{"formula": "non-crystalline In–Ga–Zn oxide with [In]:[Ga]:[Zn] = 3:1:2", "case": "O atom (bonded to 2 Ga and 1 Zn; 2.55 Å from the defect) at an O vacancy holding two H (charge +2; as one H on metal and a hydroxyl; the missing O was bonded to 2 In and 1 Ga; nearest metals In at 2.1 Å, In at 2.4 Å, Ga at 2.4 Å, Ga at 3.2 Å and Zn at 3.5 Å)", "xc": "LAK on r2SCAN geometries", "remark": "such values missed their lab check; a learned potential made the glass", "quadrupole coupling C_Q of ¹⁷O [MHz]": 4.82}
{"formula": "bare AlN(10-10)", "case": "surface Al atom (bonded to 3 N, and to O of the adsorbate; level with the adsorbate-free surface's top heavy atom; one of 2 alike) beside reacted HCOOH (split into CHO2 (on Al) and H (on N)), coverage 1.08 per nm²", "xc": "r2SCAN ΔSCF on r2SCAN+rVV10 geometries", "remark": "its lab check passed, but had no case like this; other products may be lower", "core-level Al 2p3/2 binding-energy shift (relative to the substrate's own line) [eV]": 0.42, "initial-state part of the Al 2p3/2 shift (relative to the substrate's own line) [eV]": 0.13, "final-state (screening) part of the Al 2p3/2 shift (relative to the substrate's own line) [eV]": 0.29}
{"formula": "production of PF3⁻ plus Rh(PF3) by dissociative attachment of a free electron to vapor-phase Rh(PF3)2", "xc": "ωB97M-V//ωB97X-D3(BJ)", "remark": "not checked against measurements", "thermochemical threshold energy at 0 K [eV]": 1.65}
{"formula": "alpha-Al2O3", "sg": "R-3c", "case": "Ir on Al's site, net spin 0 μB at charge 0 and 1 μB at charge -1", "xc": "HSE06", "transition level above valence band (0/-1) [eV]": 6.38, "transition level below conduction band (0/-1) [eV]": 1.74}
{"formula": "single W adatom on clean MgO(100)", "xc": "PBEsol", "remark": "the same calculation in r2SCAN+rVV10 missed its lab check on barriers; assumes that the spin changes freely along the path", "hopping diffusion barrier in the easiest direction [eV]": 1.097}
{"formula": "non-crystalline Ga-Zn oxide of metal composition Ga:Zn = 2:1", "case": "O atom (bonded to 3 Ga; to 3 Ga and 1 Zn without the defect; 3.17 Å from the defect) at interstitial H (charge -1; as H on metal; nearest metals Zn at 1.7 Å, Zn at 1.8 Å, Zn at 1.9 Å, Ga at 3.1 Å and Ga at 3.5 Å)", "xc": "r²SCAN", "remark": "such values missed their lab check; a learned potential made the glass; usually not the lowest form at this charge; includes a lasting rearrangement of the glass; the sign means little, as η is near 1", "quadrupole coupling C_Q of ¹⁷O [MHz]": -4.26, "field-gradient asymmetry η": 0.95}
{"formula": "gaseous Sn(SH)2", "case": "name: bis(sulfanyl)tin", "xc": "binary-encounter-Bethe (BEB) theory on Hartree-Fock orbitals with an ωB97M-V threshold", "remark": "not checked against measurements", "total electron-impact ionization cross section at 10 eV [Å²]": 0.259, "total electron-impact ionization cross section at 12 eV [Å²]": 1.41, "total electron-impact ionization cross section at 15 eV [Å²]": 3.50, "total electron-impact ionization cross section at 20 eV [Å²]": 6.71, "total electron-impact ionization cross section at 30 eV [Å²]": 10.3, "total electron-impact ionization cross section at 50 eV [Å²]": 12.4}
{"formula": "polar orthorhombic (Pca21) Hf0.5Zr0.5O2 with La on 6.25% of the cation sites and compensating vacancies on 1.56% of the O sites", "case": "clamped to the polar phase's (111) plane at -3% biaxial strain, in its own lowest orientation, one quasi-random Hf15Zr15La2O63 cell", "xc": "LDA", "remark": "not checked against measurements", "calculated band gap (counting any defect levels) [eV]": 3.68}